compound  case  theory  carbon 1s ionisation energy referred to the vacuum level and calibrated against one measured line [eV]  carbon 1s core-electron binding energy shift (ΔCEBE) from C bonded to 4 H in gaseous CH$_4$ [eV]
gaseous benzaldehyde  C atom (bonded to H and 2 C; C-C 1.39 Å), isolated molecule  HSE06 ΔSCF on r2SCAN+rVV10 geometries  290.80  -0.04